Crystal	Theory	Remark	Upper-terrace diffusion barrier (hopping) [eV]	Activation energy for adatom hopping along the foot of the step [eV]	Activation energy for hopping down over the step edge, starting at the upper edge [eV]	Ehrlich–Schwoebel barrier for hopping (step-descent saddle energy minus terrace saddle energy) [eV]	Ea for step descent by exchange (initial state at the upper step edge) [eV]	Additional step-edge barrier for exchange descent, taken as descent saddle energy minus terrace saddle energy [eV]
single Rh adatom at an A-type step on Rh(111) with Co in every other edge site	DFT-PBEsol	the same calculation in r2SCAN+rVV10 missed its lab check on barriers; the added element's arrangement is assumed	0.216	0.872	0.644	0.307	0.211	-0.126
isolated Cu adatom at an Ag-alloyed close-packed step edge on Cu(100) (Ag in alternate edge sites)	RPBE	the same calculation in r2SCAN+rVV10 missed its lab check on barriers; the adatom is metastable, as it's lower once it enters or rearranges the surface; the added element's arrangement is assumed	0.505	0.404	0.681	0.328	0.239	-0.114
isolated Mo adatom at a close-packed step edge of Ir(100)	DFT-PBEsol	the same calculation in r2SCAN+rVV10 missed its lab check on barriers	1.374	1.175	1.948	0.795	1.203	0.051